Cs₃LaI₆ [No. 84], Br_I defect (5-fold site), on 1 of 24 sublattice sites by SevenNet-l3i5+D3(BJ) (machine-learned potential) → substitution energy E_sub -0.5 eV
LaRh₆Si₄ [No. 187], As_Si defect (8-fold site), on 1 of 12 sublattice sites by r2SCAN+SOC (remark: doubtful: it includes the strain energy of another functional's geometry) → substitution energy E_sub 0.5 eV
Cu3AsS4 [I-42m], Pb substituting for As, 1 in 4 by LDA (remark: doubtful: it includes the strain energy of another functional's geometry) → substitution energy E_sub 0.0 eV
chalcopyrite copper indium diselenide [No. 122], Te_In defect, on 1 of 8 sublattice sites by PET-MAD-S 1.6 (machine-learned potential) → substitution energy E_sub 3.0 eV
Sc₂S₃ (scandium(III) sulfide) [No. 70], Cu_Sc defect (site 2 of 2), on 1 of 16 sublattice sites by PBEsol → substitution energy E_sub 6.3 eV
Ta5VSn2 [P-4m2], Sb substituting for Sn, 1 in 8 by HSE06 (remark: doubtful: it includes the strain energy of another functional's geometry) → substitution energy E_sub -0.6 eV
D024 TiPt3 [P63/mmc], Cd substituting for Pt (site 1 of 2), 1 in 24 by LDA (remark: doubtful: it includes the strain energy of another functional's geometry) → substitution energy E_sub 1.3 eV
KNaCuAs [No. 11], Ag_Cu defect, on 1 of 8 sublattice sites by r2SCAN → substitution energy E_sub 0.0 eV
W₂B (ditungsten boride) [No. 140], Sr_W defect, on 1 of 16 sublattice sites by OFR2 (remark: doubtful: it includes the strain energy of another functional's geometry) → substitution energy E_sub 5.5 eV
β-molybdenum disilicide [No. 180], Na_Si defect, on 1 of 18 sublattice sites by PET-OMAD-S (machine-learned potential) → substitution energy E_sub 2.6 eV
C40 chromium disilicide, Mo_Cr defect, on 1 of 9 sublattice sites by r2SCAN → substitution energy E_sub -0.3 eV
SiTe₂ (silicon ditelluride) [No. 15], B_Si defect, on 1 of 12 sublattice sites by PET-MAD-S 1.6+D3(BJ) (machine-learned potential) → substitution energy E_sub 1.5 eV